DFT results

Formula & Symmetry & System & Theory & Remark & Result \\
\hline
antifluorite K2O & Fm-3m & - & hybrid DFT (HSE06) & - & calculated band gap 3.15 eV \\
Hg$_3$Ag & Cmmm & - & SOGGA & without LO-TO splitting & top zone-centre optical mode 133 cm-1 \\
ZnSe & - & +2.25% uniaxial strain along [110] & CHGNet 0.3.0 (machine-learned potential) & - & energy relative to the unstrained structure 1.418 meV/atom; σ$_{uniaxial}$ (tensile > 0) 0.780 GPa \\
Zn$_4$SSe$_2$Te & I-42m & -3% uniaxial strain along [001], other dimensions held & DFT (r2SCAN) & - & static ε$_r$ 9.4 \\